DFT results

PtZn2Ag2 (Cm) was studied in r2SCAN, where its ⟨d<sub>NN</sub>⟩ (Zn site, 12-fold coordination) equals 2.839 Å.